Computed values

Task: estimate the PET-OMAD-S (machine-learned potential) result for orthorhombic Ti₃Sn.
Answer: volume 17.3 Å³ per atom

Q: What does DFT (r2SCAN) give for Mg₃CdCu₈ [P4̄m2]?
A: The lattice constant a is 4.942 Å and the lattice constant c is 6.930 Å.

Task: estimate the DFT (PBE) result for YAl₃P₃N [Cm].
Answer: mean distance from N to its 2 nearest neighbours 1.911 Å and mean distance from P to its 2 nearest neighbours 2.387 Å

Q: What does DFT (PBE) give for a (101̄0)-oriented wurtzite magnesium telluride surface (thickness t = 15.8 Å)?
A: The electron affinity is 3.37 eV.

Task: estimate the DFT (LDA) result for a N dopant on a C site (site 1 of 2) in PbC₂O₄ (lead oxalate) [P1̄] (1-in-8 replacement).
Answer: net spin moment of the cell 1 μB and largest spin moment on one atom 0.331 μB

Task: estimate the DFT (PBEsol) result for Mg₂Hg₂Se₃S [Fmm2].
Answer: mean electron effective mass 0.09 electron masses

Task: estimate the DFT (PBE) result for A15 triniobium aluminide [Pm3̄n].
Answer: density of states within about 0.4 eV of the Fermi level 1.282 states/eV per atom

Q: What does RPBE give for a (100)-oriented SnGeO₄ surface [Cmmm] (thickness t = 9.7 Å)?
A: The ionization potential is 7.48 eV.

Q: What does DFT (PBE) give for Y2CdZrO6 [P21/c] (remark: without LO-TO splitting)?
A: The highest zone-center phonon frequency is 685 cm⁻¹.

Q: What does PBE+D3(BJ) give for a sheet of SnPtS2Se2 [Pm] (1 layer) (remark: doubtful)?
A: The ionization potential is 5.38 eV.

Q: What does DFT (r2SCAN) give for Cd₃TeSSe [Cm]?
A: The volume is 29.6 Å³ per atom.

Task: estimate the PBE+D3(BJ) result for an In dopant on a Sn site in a sheet of SnO₂ (tin dioxide) (14.3% In-doped).
Answer: net spin moment of the cell 1 μB and largest spin moment on one atom 0.160 μB

Task: estimate the DFT (PBEsol) result for Sr₃CuFe₂O₆ [P4/mmm].
Answer: density of states within about 0.4 eV of the Fermi level 0.425 states/eV per atom, spin polarisation near the Fermi level -58.76 % and largest spin moment on one atom 2.485 μB

Q: What does PET-MAD-S 1.6 (machine-learned potential) give for a (010)-oriented B₂NAs surface [C2/m] (thickness t = 3.9 Å)?
A: The surface energy is 1.32 J/m².

Task: estimate the PBE+D3(BJ) result for the neutral Se self-interstitial in ZrSe₃ (zirconium triselenide) [P2₁/m] (32-site supercell, μ_Zr at the Zr-rich limit).
Answer: formation energy 3.00 eV

Task: estimate the PET-MAD-S 1.6 (machine-learned potential) result for Zr₂SiGe [Pmn2₁].
Answer: volume 18.2 Å³ per atom

Q: What does DFT (PBEsol) give for Co4IrPtNi2Si8 [Cm]?
A: The density is 8.128 g/cm³, the mean distance to the nearest neighbour is 2.280 Å, the lattice constant a is 10.40 Å, the lattice constant b is 6.501 Å, the lattice constant c is 7.786 Å and the β of the conventional cell is 131.5 °.

Q: What does DFT (PBEsol) give for AuAg9In2 [P4/mmm]?
A: The density of states within about 0.4 eV of the Fermi level is 0.282 states/eV per atom.

Q: What does DFT (PBEsol) give for NaLiO [Pnma]?
A: The highest zone-centre vibration of the computed cell is 557.3 cm⁻¹.

Task: estimate the revTPSS result for a neutral vacant Al site (site 2 of 2) in InGaAl₂N₄ [P222₁] (32-atom supercell).
Answer: net spin moment of the cell 3 μB and largest spin moment on one atom 0.488 μB

Q: What does DFT (PBE) give for Cd substituting for Al (next to 4 Ag and 8 Al) in AgAl3 [P4/mmm] (under -1% of biaxial strain in the (001) plane, 1 in 24) (remark: doubtful)?
A: The density of states within about 0.4 eV of the Fermi level is 0.338 states/eV per atom.

Q: What does PET-OMat-S (machine-learned potential) give for the (110) surface of TiSnS4 [Imma] (5.1 Å film)?
A: The surface energy is 0.25 J/m².

Task: estimate the PET-MAD-S 1.6 (machine-learned potential) result for the (11-20) surface of PtCoO2 [R-3m] (7.1 Å film).
Answer: surface energy 2.09 J/m²

Task: estimate the DFT (r2SCAN) result for the (11-20) surface of Ta2AsP [P-6m2] (5.0 Å film).
Answer: density of states within about 0.2 eV of the Fermi level 0.492 states/eV per atom